Computed values

Formula & Space group & Case & Theory & Remark & Surface energy per unit area [J/m2] \\
\hline
iridium platinum silicide (IrPtSi$_2$) & Pmc2$_1$ & (010) surface plane, film thickness 6.0 Å & optB88-vdW & doubtful: it includes the strain energy of another functional's geometry & 2.00 \\
aragonite-type strontium carbonate(001) & - & film thickness 16.8 Å & LAK & doubtful: it includes the strain energy of another functional's geometry & 0.78 \\
LiCa2Mg & Fm-3m & (110) surface, 5.6 Å film & PBE & - & 0.50 \\
IrRh$_2$Al$_3$ intermetallic & C2/m & (001) surface plane, film thickness 6.3 Å & PBE & doubtful: it includes the strain energy of another functional's geometry & 2.00 \\
NiAl$_5$ intermetallic & P2/m & (001) surface plane, film thickness 12.9 Å & EAM (force field) & doubtful: the cells may differ in a second way, such as a distortion that only some of them made, so their differences needn't come from the stated change & 1.00 \\
ordered PtGe$_{0.5}$Si$_{0.5}$(100) & Pmn2$_1$ & film thickness 5.5 Å & PBE & - & 1.22 \\
magnesium indium hafnium oxide (MgIn$_2$HfO$_6$) & P-3m1 & (11-20) surface plane, film thickness 7.0 Å & PBEsol & - & 0.86 \\
tungsten germanide (WGe) & P2$_1$3 & (001) surface plane, film thickness 10.0 Å & PBE & - & 1.69 \\
C49 TiSi2 & Cmcm & (001) surface, 5.3 Å film & r2SCAN & - & 1.81 \\
WRuO4 & Cmmm & (100) surface, 10.1 Å film & RPBE & doubtful: it includes the strain energy of another functional's geometry & 1.27 \\
Ga2Al2P3As & R3m & (11-20) surface, 9.8 Å film & PET-OMat-S (machine-learned potential) & - & 0.76 \\
ordered CdS$_{0.4}$Se$_{0.4}$Te$_{0.2}$(100) & Imm2 & film thickness 4.3 Å & rev-vdW-DF2 & doubtful: it includes the strain energy of another functional's geometry & 0.36 \\
WC-type niobium mononitride(11-20) & P-6m2 & film thickness 8.8 Å & optB88-vdW & doubtful: it includes the strain energy of another functional's geometry & 3.22 \\
tantalum niobium carbide (Ta$_2$NbC$_3$) & P-3m1 & (10-10) surface plane, film thickness 5.5 Å & PET-OMat-S (machine-learned potential) & - & 3.06 \\
Au2O3 & Fdd2 & (010) surface, 12.8 Å film & PBEsol & - & 1.30 \\
rock-salt ScN & Fm-3m & (001) surface, 6.7 Å film & LDA & doubtful: it includes the strain energy of another functional's geometry & 1.53 \\
beryllium zinc oxide (BeZnO$_2$) & I-42d & (110) surface plane, film thickness 6.0 Å & PET-MAD-S 1.6 (machine-learned potential) & - & 1.28 \\
vanadium molybdenum carbide (VMoC) & I-4m2 & (100) surface plane, film thickness 8.3 Å & LDA & doubtful: it includes the strain energy of another functional's geometry & 2.68 \\
Mn (manganese metal) & P4$_1$32 & (001) surface plane, film thickness 5.9 Å & LDA & doubtful & 3.89 \\
CuNiSe$_2$S$_2$(110) & P2/m & film thickness 5.8 Å & SevenNet-l3i5 (machine-learned potential) & - & 0.13 \\
TiGeSi(010) & Fdd2 & film thickness 4.3 Å & PBEsol & - & 1.77 \\
sinoite (disilicon dinitride oxide) & - & (010) surface plane, film thickness 5.5 Å & PBE & - & 1.97 \\
FeB-type zirconium monosilicide(100) & - & film thickness 3.5 Å & PET-OMAD-S (machine-learned potential) & - & 2.40 \\
LaYO$_3$ (lanthanum yttrium oxide) & R32 & (10-10) surface plane, film thickness 3.5 Å & WC & doubtful: it includes the strain energy of another functional's geometry & 0.78 \\
TaNbC2 & P-6m2 & (11-20) surface, 9.2 Å film & MACE-MPA-0 (machine-learned potential) & - & 2.28 \\
ordered LiCl$_{0.5}$Br$_{0.5}$(110) & P4/mmm & film thickness 21.4 Å & PBE & - & 0.08 \\
TiGa$_3$ intermetallic & Pm-3m & (111) surface plane, film thickness 9.1 Å & LDA & doubtful: it includes the strain energy of another functional's geometry & 0.80 \\
Mn$_2$Fe$_2$Co intermetallic & C2/m & (110) surface plane, film thickness 11.1 Å & optB86b-vdW & doubtful: it includes the strain energy of another functional's geometry & 3.15 \\
yttrium scandium nitride (YScN$_2$) & C2/m & (010) surface plane, film thickness 8.3 Å & PBE & doubtful: it includes the strain energy of another functional's geometry & 2.46 \\
tetragonal tungsten disilicide(001) & I4/mmm & film thickness 7.8 Å & MACE-MPA-0 (machine-learned potential) & - & 2.30 \\
TiPdSi2 & P21/m & (010) surface, 7.1 Å film & PBE & - & 1.35 \\
MoCo intermetallic & P4/mmm & (101) surface plane, film thickness 17.0 Å & PBEsol & - & 2.89 \\